amorphous SiO2 with 4.1×10¹⁴ OH/cm², reaction O-H* + MoCl5 → O-MoCl4* + HCl at a full inhibitor layer of butanoic acid (bound by nPrCOOH + OH* → C4H7O2* + H2O; 3.4 per nm²), less one molecule per cell,, surface cell area 1.45 nm², p = 10 Pa | transition-state theory on HSE06-D3(BJ)//r2SCAN+rVV10 (remark: not checked against measurements; an unconfirmed saddle; one patch of a glass that a learned potential made; the slab has a lower form; with estimated vibrations) | Arrhenius activation energy of the reaction from the adsorbed state (400 °C): 0.98 eV | log10 of the rate constant of the reaction from the adsorbed state in s⁻¹ (400 °C): 5.8 | log10 of the reaction probability per collision (400 °C): -3.4
amorphous Al2O3 with 7.2×10¹⁴ OH/cm², reaction WF6 → WF5* + F* at a full inhibitor layer of bis(dimethylamino)dimethylsilane (bound by SiMe2(NMe2)2 + H* → SiC4H12N* + C2H7N; 1.8 per nm²), surface cell area 1.11 nm², p = 10 Pa | transition-state theory on optB88-vdW//r2SCAN+rVV10 (remark: not checked against measurements; from a constrained structure, not a true saddle; one patch of a glass that a learned potential made; other bonds change too; the slab has a lower form; the top may be a constrained point on the way into the layer; with estimated vibrations) | Arrhenius activation energy of the reaction from the adsorbed state (400 °C): 0.31 eV | log10 of the rate constant of the reaction from the adsorbed state in s⁻¹ (400 °C): 9.5 | log10 of the reaction probability per collision (400 °C): -3.4
clean TiN(100) surface, reaction MoCl5 → MoCl4* + Cl* at a full inhibitor layer of ethanol (bound by EtOH → C2H5O* + ½ H2; 6.7 per nm²), surface cell area 1.78 nm², p = 10 Pa | transition-state theory on r2SCAN+rVV10 (remark: not checked against measurements; an unconfirmed saddle; each molecule is taken to wait as the bound ion; the adsorbed precursor is ionized, so this holds only at about one per cell; with estimated vibrations) | Arrhenius activation energy of the reaction from the adsorbed state (400 °C): 0.66 eV | log10 of the prefactor of the reaction from the adsorbed state in s⁻¹ (400 °C): 10.8 | log10 of the rate constant of the reaction from the adsorbed state in s⁻¹ (400 °C): 5.9 | log10 of the forward rate per site in s⁻¹, ignoring the reverse reaction (400 °C): 3.6
bare Cu(111) slab, reaction aniline → NHPh* + H* (by N-H scission), surface cell area 0.88 nm², p = 10 Pa | transition-state theory on rev-vdW-DF2//r2SCAN+rVV10 (remark: this method missed its lab check on sticking probabilities) | Arrhenius activation energy of the reaction from the adsorbed state (250 °C): 1.15 eV | log10 of the rate constant of the reaction from the adsorbed state in s⁻¹ (250 °C): 1.4 | log10 of the reverse rate constant in s⁻¹ (250 °C): 5.9 | log10 of the reaction probability per collision (250 °C): -8.5
bare W(110) slab, reaction Hf(NEtMe)4 → C12H31HfN4* + H* (by C-H scission; Hf(NEtMe)4 = tetrakis(ethylmethylamido)hafnium) at a full inhibitor layer of bis(dimethylamino)dimethylsilane (bound by SiMe2(NMe2)2 → SiC4H12N* + C2H6N*; 1.3 per nm²), surface cell area 1.48 nm², p = 10 Pa | transition-state theory on r2SCAN+rVV10 (remark: not checked against measurements; an unconfirmed saddle; with estimated vibrations) | Arrhenius activation energy of the reaction from the adsorbed state (250 °C): 1.46 eV | log10 of the prefactor of the reaction from the adsorbed state in s⁻¹ (250 °C): 9.4 | log10 of the rate constant of the reaction from the adsorbed state in s⁻¹ (250 °C): -4.7 | log10 of the reaction probability per collision (250 °C): -18.0
bare Ru(0001) slab, reaction SiMe2(nBu)(NMe2) → C8H20NSi* + H* (by C-H scission; SiMe2(nBu)(NMe2) = butyl(dimethylamino)dimethylsilane), surface cell area 1.01 nm², p = 10 Pa | transition-state theory on optB88-vdW//r2SCAN+rVV10 (remark: r2SCAN+rVV10 missed its lab check on sticking probabilities; crowded by its periodic images) | Arrhenius activation energy of the reaction from the adsorbed state (250 °C): 0.33 eV | log10 of the rate constant of the reaction from the adsorbed state in s⁻¹ (250 °C): 9.0 | log10 of the reverse rate constant in s⁻¹ (250 °C): 3.6 | log10 of the reaction probability per collision (250 °C): 0.0
AlN(0001) slab in which three of every four top aluminum atoms carry NH2 and the fourth carries NH3, reaction Ru(PhEt)(Et-chd) → Ru(PhEt)* + Et-chd (Ru(PhEt)(Et-chd) = (1-ethyl-1,4-cyclohexadiene)(ethylbenzene)ruthenium), surface cell area 1.00 nm², p = 10 Pa | transition-state theory on optB88-vdW//r2SCAN+rVV10 (remark: r2SCAN+rVV10 missed its lab check on sticking probabilities; a lower path may exist; an upper limit; crowded by its periodic images; from a constrained structure, not a true saddle; the polar slab has an unscreened field; with estimated vibrations) | Arrhenius activation energy of the reaction from the adsorbed state (250 °C): 2.16 eV | log10 of the rate constant of the reaction from the adsorbed state in s⁻¹ (250 °C): -10.3
m-ZrO2(-111) hydroxylated with 4.5 bridging OH nm⁻², reaction O-H* + MoCl5 → O-MoCl4* + HCl, surface cell area 1.33 nm², p = 10 Pa | transition-state theory on optB88-vdW//r2SCAN+rVV10 (remark: r2SCAN+rVV10 missed its lab check on sticking probabilities; a lower path may exist; includes a rearrangement of the surface; with estimated vibrations) | Arrhenius activation energy of the reaction from the adsorbed state (250 °C): 1.10 eV | log10 of the rate constant of the reaction from the adsorbed state in s⁻¹ (250 °C): 2.3
bare Mo(110) slab, reaction MoCl5 → MoCl4* + Cl* at a full inhibitor layer of 1-hexyne (bound by BuCCH → C6H9* + ½ H2; 5.9 per nm²), less one molecule per cell,, surface cell area 1.54 nm², p = 10 Pa | transition-state theory on r2SCAN+rVV10 (remark: not checked against measurements; from a constrained structure, not a true saddle; the adsorbed precursor is ionized, so this holds only at about one per cell; the inhibitors move aside, over an unknown barrier; the rate leaves out the wait in a deeper state, so may be far too fast; the top may be a constrained point on the way into the layer; with estimated vibrations) | Arrhenius activation energy of the reaction from the adsorbed state (400 °C): 0.64 eV | log10 of the prefactor of the reaction from the adsorbed state in s⁻¹ (400 °C): 12.2 | log10 of the rate constant of the reaction from the adsorbed state in s⁻¹ (400 °C): 7.4 | log10 of the forward rate per site in s⁻¹, ignoring the reverse reaction (400 °C): 3.8
OH-terminated a-WO3 (4.1 OH/nm²) as a model for tungsten native oxide, reaction O-H* + Ru(tmm)(CO)3 → O-Ru(CO)3(tmm·H)* (Ru(tmm)(CO)3 = tricarbonyl(trimethylenemethane)ruthenium) at a full inhibitor layer of acetic acid (bound by AcOH + OH* → C2H3O2* + H2O; 3.4 per nm²), less one molecule per cell,, surface cell area 1.46 nm², p = 10 Pa | transition-state theory on optB88-vdW//r2SCAN+rVV10 (remark: not checked against measurements; from a constrained structure, not a true saddle; one patch of a glass that a learned potential made; with estimated vibrations) | Arrhenius activation energy of the reaction from the adsorbed state (250 °C): 0.93 eV | log10 of the rate constant of the reaction from the adsorbed state in s⁻¹ (250 °C): 4.0 | log10 of the reverse rate constant in s⁻¹ (250 °C): 5.1 | log10 of the forward rate per site in s⁻¹, ignoring the reverse reaction (250 °C): -1.3
a-Si3N4 with 4.3 NH2/nm² and 4.3 NH/nm², reaction N-H* + MoO2Cl2 → N-MoO2Cl* + HCl at a full inhibitor layer of dichlorodimethylsilane (bound by SiMe2Cl2 + H* → SiC2H6Cl* + HCl; 2.6 per nm²), surface cell area 1.16 nm², p = 10 Pa | transition-state theory on r2SCAN+rVV10 (remark: not checked against measurements; its edge-sharing tetrahedra may be unusually reactive; one patch of a glass that a learned potential made; the slab has a lower form; with estimated vibrations) | Arrhenius activation energy of the reaction from the adsorbed state (400 °C): 1.27 eV | log10 of the prefactor of the reaction from the adsorbed state in s⁻¹ (400 °C): 13.2 | log10 of the rate constant of the reaction from the adsorbed state in s⁻¹ (400 °C): 3.7 | log10 of the reverse rate constant in s⁻¹ (400 °C): 10.1 | log10 of the reaction probability per collision (400 °C): -9.1
amorphous HfO2 with 6.7×10¹⁴ OH/cm², reaction butanal → C4H7O* + H* (as an enolate), surface cell area 1.19 nm², p = 10 Pa | transition-state theory on rev-vdW-DF2//r2SCAN+rVV10 (remark: this method missed its lab check on sticking probabilities; one patch of a glass that a learned potential made) | Arrhenius activation energy of the reaction from the adsorbed state (250 °C): 0.74 eV | log10 of the rate constant of the reaction from the adsorbed state in s⁻¹ (250 °C): 5.5 | log10 of the reverse rate constant in s⁻¹ (250 °C): 7.4 | log10 of the forward rate per site in s⁻¹, ignoring the reverse reaction (250 °C): 0.8
Cu2O(100) surface bearing 5.6 bridging OH groups per nm², representing the native oxide of copper, reaction O-H* + HfCl4 → O-HfCl3* + HCl, surface cell area 1.43 nm², p = 10 Pa | transition-state theory on HSE06-D3(BJ)//r2SCAN+rVV10 (remark: r2SCAN+rVV10 missed its lab check on sticking probabilities; with estimated vibrations) | Arrhenius activation energy of the reaction from the adsorbed state (250 °C): 0.93 eV | log10 of the rate constant of the reaction from the adsorbed state in s⁻¹ (250 °C): 4.2 | log10 of the reverse rate constant in s⁻¹ (250 °C): 12.5 | log10 of the reaction probability per collision (250 °C): 0.0
bare Pt(111) slab, reaction MoCl5 → MoCl4* + Cl* at a full inhibitor layer of acetylacetone (enol) (bound by Hacac → C5H7O2* + ½ H2; 2.4 per nm²), less one molecule per cell,, surface cell area 1.67 nm², p = 10 Pa | transition-state theory on rev-vdW-DF2//r2SCAN+rVV10 (remark: not checked against measurements; its electronic state is in doubt; with estimated vibrations) | Arrhenius activation energy of the reaction from the adsorbed state (400 °C): 0.36 eV | log10 of the rate constant of the reaction from the adsorbed state in s⁻¹ (400 °C): 10.5 | log10 of the forward rate per site in s⁻¹, ignoring the reverse reaction (400 °C): 4.1